[r²SCAN] SnYCsCl6 (P312, no. 149), biaxially strained by -0.75% in the (0001) plane: unit-cell parameter a = 7.187 angstrom, lattice parameter c = 7.617 angstrom, density = 2.696 g/cm³, nearest-neighbor distance averaged over all atoms = 2.765 angstrom, shortest Cl–X distance (X in the first shell) = 2.648 angstrom, d_max from Cl to its first coordination shell = 2.837 angstrom